Computed values

GGA-PBEsol run on InGa2AlP4 (Pm) finished: average volume per atom = 21 Å³/atom